Y2Al in Pnma, (001) surface, 14.1 Å film by DFT-PBEsol → calculated E_gap 0.0 eV